Ga3Al2B3P8 (space group P222) by HSE03 -> calculated largest spacing between adjacent energy levels near the Fermi level 1.355 eV, calculated HOMO-LUMO energy gap ΔEHL 1.355 eV
BiRb₆AsS₈ (space group P-43m) by revTPSS -> cell volume per atom 33 Å³/atom
Zr₂SnSTe₄Se (space group Cm) by GGA-PBEsol -> cell volume per atom 28 Å³/atom
La2Zn2CdGa2 (space group C2/m) by GGA-PBEsol -> transverse elastic wave velocity in the polycrystal 2.124 km s⁻¹, Debye temperature ΘD from the average sound velocity 253.1 K
CsCl-type potassium fluoride by HSE06 hybrid DFT -> calculated Eg^dir 8.615 eV [experimental value: KF (rocksalt, Fm-3m): band gap 10.9 eV (80 K, direct, Γ15(3/2)-Γ1 interband threshold, optical absorption)]
GaNbHf₂ (space group P4/mmm), (110) surface, 4.9 Å thick film by HSE06 hybrid DFT -> calculated energy band gap 0.0 eV
WTaS₃Se (space group Pm) by r²SCAN+D3(BJ) -> D(E) averaged from about 0.4 eV below to about 0.4 eV above EF 0.416 states/eV per atom
CaFeCoC2 (space group I-4m2) by MACE-MPA-0 (machine-learned potential) -> formation energy -0.1 eV atom⁻¹
Nb3IrPt2 (space group P4/mmm), (110) surface, 6.0 Å film by vdW-DF-C09 -> work function Φ 4.2 eV
Al₄Ni₃Co₂Ti (space group P4mm), aluminum-site germanium (site 3 of 4), 1 of 16 replaced by PBEsol+DMFT -> max. long-lived d moment (PM state) 0.291 Bohr magnetons, largest instantaneous d-electron local moment 1.637 Bohr magnetons
In₂Ga₆AsPBi₆ (space group Imm2) by HSE12s -> calculated energy band gap 0.0 eV
ScPdIn2, (001) film, about 11 Å thick (on the ordered crystal's own axes) by r2SCAN meta-GGA -> work function Φ 4.1 eV
Zn₂HgS₂Te (space group Imm2), mercury-site indium, 1 of 5 replaced by HSE06 hybrid DFT -> calculated largest spacing between adjacent energy levels near the Fermi level 0.747 eV, calculated HOMO-LUMO energy gap ΔEHL 0.000 eV
Al₆Cu₃Ni₂Pt (space group I4mm), aluminum-site indium (next to 6 Al, 2 Cu, 4 Ni and 2 Pt), In doping level: 16.7% by WC -> D(E) averaged from about 0.4 eV below to about 0.4 eV above EF 0.281 states/eV per atom
CaMg2Y3 (space group P4/mmm) by r²SCAN-L -> D(E) averaged from about 0.2 eV below to about 0.2 eV above EF 1.251 states/eV per atom
Rh₂SrP₂ (space group P3₂21), neutral rhodium interstitial, 30-atom host supercell, chemical potentials taken from the elemental phases by vdW-DF3-opt2 (remark: doubtful: it includes the strain energy of another functional's geometry) -> defect formation enthalpy ΔHf 1.2 eV